compound; case; theory; remark; result
an isolated pair of neutral H and Ga atoms; lowest electronic state found, relative to the separate atoms; scalar-relativistic r2SCAN; not checked against measurements; "interaction energy ΔE_int at 1.2 Å -0.805 eV; interaction energy ΔE_int at 1.3 Å -1.820 eV"
isolated neutral Fe–Sr diatomic system; lowest-energy electronic solution found, vs. two non-interacting atoms; scalar-relativistic ωB97M-V; not checked against measurements; "interaction energy ΔE_int at 0.25 Å 10126.2 eV; interaction energy ΔE_int at 0.3 Å 6716.7 eV; interaction energy ΔE_int at 0.35 Å 4453.3 eV; interaction energy ΔE_int at 0.4 Å 3070.9 eV; interaction energy ΔE_int at 0.45 Å 2204.1 eV; interaction energy ΔE_int at 0.5 Å 1616.0 eV"
isolated neutral Se–Te diatomic system; lowest-energy electronic solution found, vs. two non-interacting atoms; scalar-relativistic CCSD(T); not checked against measurements; interaction energy ΔE_int at 2.2 Å -2.745 eV
an isolated pair of neutral Kr and In atoms; lowest electronic state found, relative to the separate atoms; scalar-relativistic LDA; not checked against measurements; "interaction energy ΔE_int at 0.7 Å 880.8 eV; interaction energy ΔE_int at 0.8 Å 538.3 eV; interaction energy ΔE_int at 0.9 Å 330.3 eV; interaction energy ΔE_int at 1 Å 208.0 eV; interaction energy ΔE_int at 1.1 Å 135.3 eV; interaction energy ΔE_int at 1.2 Å 90.45 eV"